Simulation summary

MgGa2GeN4 [I-42m], B_{i}; r2SCAN (remark: may include the filling of a band, with the framework broken); binding energy of an extra boron atom to the host lattice -4.72 eV